Compound, System, Functional, Remark, Energy relative to AbC AbbA stacking [meV per unit cell], Distance from the top atomic plane of the lower layer to the bottom atomic plane of the upper layer [Å], "Δφ (electrostatic potential in vacuum, above minus below) [mV]"
a bilayer of GaSe-type GaInS2 (S-In-Ga-S from the bottom) on HfSe2 midway between AbC AbbA and AbC BccB stacking, "sites lettered from the bottom, anions in capitals, strained to a common lattice", r²SCAN+rVV10, not checked against measurements, 18.87, 3.233, 374.9